DFT results

Q: What does PBEsol on HSE06 geometries give for the (V_Si + As_Si) complex in diamond cubic Si (Fd3̄m) (charge 0, spin 1/2, about Cs symmetry, nucleus: Si with 4 Si at 2.36 Å, 5.91 Å from the atom with the most spin) (remark: the isotropic part lacks core polarization)?
A: The isotropic part of the ²⁹Si hyperfine tensor is -13.8 MHz and the anisotropic HF interaction constant b for ²⁹Si (defined by A∥ = a + 2b) is -1.77 MHz.